Cs<sub>2</sub>ZnF<sub>4</sub> in I4/mmm, #139, under 2 GPa pressure by PBEsol => volume 18 Å³/atom
PdTe in R-3m by LDA => density of states within about 0.2 eV of the Fermi level 0.534 states/eV per atom, mean Fermi velocity 7.379 10⁵ m/s